Task: estimate the r²SCAN+rVV10 result for TaS2 in R-3m, rhombohedral.
Answer: unit-cell parameter a 3.365 Å and lattice constant c 36.20 Å
When TaS2 (R-3m) is measured, a = 3.32 Å (γ, C19 type, X-ray diffraction).

Task: estimate the r2SCAN result for TiCoSn in P63/mmc, hexagonal.
Answer: unit-cell parameter a 4.405 Å and lattice constant c 5.489 Å